rev-vdW-DF2 on r2SCAN+rVV10 geometries predicts that single Al atom on suspended single-layer 1H-WSe₂ with one V_Se in the top face (remark: the same calculation in r2SCAN+rVV10 missed its lab check) has an Eb at the lowest-energy site, relative to the free atom (positive = bound) of 2.41 eV, an energy at the penetration transition state, referenced to the free atom of 0.76 eV, a most favourable site energy, adatom on the perfect sheet taken as zero of -1.52 eV and a transition-state energy for passing through the sheet, relative to an adatom on the pristine sheet of 1.65 eV.